First-principles data

1. cubic Pd1 Y1 [Pm-3m, #221]: r²SCAN interband ε2 (3 eV) 5.3, interband ε2 (5 eV) 10
2. Ag2Te3 [Immm]: r²SCAN+rVV10 interband ε2 (3 eV) 2.5, interband ε2 (5 eV) 5.4
3. LaRh4Cu [P-6m2]: r²SCAN interband ε2 (3 eV) 15, interband ε2 (5 eV) 8.1
4. rhombohedral Al1 Ni1 [R-3, #148]: r²SCAN interband ε2 (3 eV) 15, interband ε2 (5 eV) 10
5. orthorhombic Hf1 Pd6 Pt5 [Immm, #71]: r²SCAN interband ε2 (0.5 eV) 130, interband ε2 (0.75 eV) 82, interband ε2 (1 eV) 63, interband ε2 (1.25 eV) 46, interband ε2 (1.5 eV) 36, interband ε2 (2 eV) 23
6. monoclinic Pd8 Sn2 Zr1 [C2/m, #12]: r²SCAN interband ε2 (3 eV) 15, interband ε2 (5 eV) 7.1
7. orthorhombic Au4 Ca1 Mg2 [Immm, #71]: r²SCAN interband ε2 (0.5 eV) 77, interband ε2 (0.75 eV) 56, interband ε2 (1 eV) 39, interband ε2 (1.25 eV) 27, interband ε2 (1.5 eV) 26, interband ε2 (2 eV) 11
8. La2InSn2 [P4/mbm]: r²SCAN interband ε2 (0.5 eV) 34, interband ε2 (0.75 eV) 31, interband ε2 (1 eV) 28, interband ε2 (1.25 eV) 35, interband ε2 (1.5 eV) 26, interband ε2 (2 eV) 23
9. monoclinic La1 Ru1 Zn2 [P21/m, #11]: r²SCAN interband ε2 (3 eV) 13, interband ε2 (5 eV) 7.7
10. YSc5Pd6 [Cmmm]: r²SCAN interband ε2 (0.5 eV) 12, interband ε2 (0.75 eV) 6.9, interband ε2 (1 eV) 14, interband ε2 (1.25 eV) 15, interband ε2 (1.5 eV) 8.2, interband ε2 (2 eV) 5.3
11. tetragonal Ge2 Ni1 Pd1 Y1 [I-4m2, #119]: r²SCAN interband ε2 (3 eV) 9.7, interband ε2 (5 eV) 9.0
12. monoclinic Pd1 Se2 Te2 [C2/m, #12]: r²SCAN+rVV10 interband ε2 (3 eV) 6.7, interband ε2 (5 eV) 4.6
13. rhombohedral Pt2 Te3 [R-3m, #166]: r²SCAN+rVV10 interband ε2 (3 eV) 12, interband ε2 (5 eV) 7.6
14. hexagonal Si1 Sr1 Zn1 [P63/mmc, #194]: r²SCAN interband ε2 (0.5 eV) 5.4, interband ε2 (0.75 eV) 0.34, interband ε2 (1 eV) 0.75, interband ε2 (1.25 eV) 19, interband ε2 (1.5 eV) 14, interband ε2 (2 eV) 20
15. Zr3SbS8 [R-3m]: r²SCAN+rVV10 interband ε2 (0.5 eV) 0.00, interband ε2 (0.75 eV) 0.18, interband ε2 (1 eV) 0.60, interband ε2 (1.25 eV) 1.3, interband ε2 (1.5 eV) 2.0, interband ε2 (2 eV) 5.4
16. tetragonal Co1 Ga8 Lu2 [P4/mmm, #123]: r²SCAN interband ε2 (0.5 eV) 41, interband ε2 (0.75 eV) 34, interband ε2 (1 eV) 40, interband ε2 (1.25 eV) 41, interband ε2 (1.5 eV) 33, interband ε2 (2 eV) 33